cubic In<sub>2</sub>O<sub>3</sub>, oxygen self-interstitial next to indium-site titanium (O<sub>i</sub>–Ti<sub>In</sub>), charge 0, spin 1/2, on the In site with 6 O at a mean 2.19 Å, about C1 symmetry, nucleus: In with 6 O at 2.13 to 2.21 Å, 2.15 Å from the atom with the most spin by PBEsol on HSE06 geometries (remark: this charge is never the stable one) -> quadrupolar coupling constant C<sub>Q</sub> of ¹¹⁵In 180 MHz, Voronoi spin population of the atom -0.002 electrons
monoclinic ZnGaInO<sub>4</sub> (P2/m, #10), oxygen self-interstitial next to gallium-site tin (O<sub>i</sub>–Sn<sub>Ga</sub>), Ga and Zn ordered in rows, charge 0, spin 1/2, about C1 symmetry, nucleus: In with 7 O at 2.17 to 2.38 Å, 2.38 Å from the atom with the most spin by DD-PBE0 on HSE06 geometries (remark: this charge is never the stable one) -> quadrupolar coupling constant C<sub>Q</sub> of ¹¹⁵In 186 MHz, Voronoi spin population of the atom -0.004 electrons